First-principles data

At the hybrid DFT (HSE06) level, a vacancy of Si next to interstitial H in α-quartz SiO2 [P3221] (charge -2, spin 1/2, about C1 symmetry, nucleus: O with 2 Si at 1.60 to 1.81 Å, part of the defect, 2.49 Å from the atom with the most spin) shows a ¹⁷O HFC principal value A_ii (lowest in magnitude) of -13.1 MHz, a ¹⁷O HFC principal value A_ii (second largest in magnitude) of -13.2 MHz, a largest-magnitude principal value of the ¹⁷O hyperfine tensor of -28.9 MHz and a core contribution to the ¹⁷O Fermi contact term of 3.69 MHz. At the hybrid DFT (HSE06) level, interstitial O (O(i)) in monoclinic HfO2 (charge +1, spin 1/2, about C1 symmetry, nucleus: O with 1 O at 1.38 Å and 3 Hf at 2.17 to 2.34 Å, 1.38 Å from the atom with the most spin) shows a ¹⁷O HFC principal value A_ii (lowest in magnitude) of 8.32 MHz, a ¹⁷O HFC principal value A_ii (second largest in magnitude) of 14.2 MHz, a largest-magnitude principal value of the ¹⁷O hyperfine tensor of -77.7 MHz and a core contribution to the ¹⁷O Fermi contact term of 21.5 MHz.